Sc2IrO6 in P321 / r²SCAN / incompressibility: 172 GPa
ThNiSn in F-43m / r2SCAN+rVV10 / shear elastic modulus: 54 GPa / elastic modulus (E): 140 GPa
InP₃O₉ in Cc, No. 9 / HSE06 / computed smallest direct gap: 6.64 eV / ρ: 3.30 g/cm3 / decomposition energy (negative if stable): -77 meV/atom; vs experimental value: density = 3.44 g/cm³ (monoclinic, calculated from lattice parameters)
LiPtIn4 in I4/mcm / r2SCAN+rVV10 / ΔEf: -0.41 eV/atom
chalcopyrite LiInSe2 in I-42d, anion: Se / HSE06+D3 / reaction energy for hydrolysis to H₂Se: 0.46 eV per H₂O
AgHg2GaTe4 in I-42m, (001) surface / r²SCAN (remark: on (001), next to Hg and Te) / H₂ dissociation barrier starting from the gas-phase molecule at the r2SCAN level: 1.54 eV / r²SCAN co-adsorption energy of adjacent H₂ fragments: 0.91 eV / ETS for H₂ dissociation in r2SCAN: 1.54 eV
(010)-oriented Fe₃Co₇ surface in C2/m, No. 12 / r²SCAN / WF: 4.83 eV
Zn₄Si₂O₇(OH)₂·H₂O in Imm2, No. 44 / HSE06 / computed smallest direct gap: 5.49 eV
Ti₂MoIn in P4/mmm, No. 123 / r²SCAN / equilibrium crystal shape (ECS) elongation: 1 / Wulff shape flatness: 1.2 / relative area of the most exposed facet family in the Wulff construction: 23.4 % / Wulff-shape surface energy Σγ_hkl A_hkl/ΣA_hkl: 2.01 J m⁻² / formation energy of a 5 nm nanoparticle: -0.016 eV/atom / particle sphericity from the Wulff construction: 0.95
CrZrTe₄ in P2/m, No. 10 / r2SCAN+rVV10 / exfoliation energy: 21.1 meV Å⁻²
(10-11)-oriented δ-AuSn surface in P6₃/mmc, No. 194 / r²SCAN / surface energy σ: 0.65 J m⁻²
Zr₂BS MAX phase / r2SCAN+rVV10 / net spin moment: 0.00 μB per atom
MgAl₂GeN₄ in I-42m, No. 121 / a search for surface states (r2SCAN) (remark: may differ on a face or cut of like energy) / computed surface Eg with a semi-local functional: 2.62 eV
Co5SiB2 in I4/mcm / r²SCAN / cell volume per atom: 9.2 Å3/atom
(010)-oriented Ba₂OI₂ surface in Ibam, No. 72 / HSE06, as a correction to r2SCAN (remark: about 0.5 eV more on a face of like energy) / electron affinity χ calculated with HSE06: 2.08 eV / ionization energy of the lowest-energy surface (HSE06): 6.29 eV
natisite-type Li₂TiSiO₅ / r²SCAN / ρ: 3.11 g/cm3 / decomposition energy (negative if stable): -18 meV/atom / cohesive energy Ec: 5.90 eV/atom